Within r2SCAN with HSE06 band edges, interstitial Ar in ZnInGaO4 [R3m] (remark: the carriers may be the host's own; a lower state may be missing) is found to have a most positive thermodynamically stable charge state of 2 e and a lowest stable defect charge state of 0.00 e.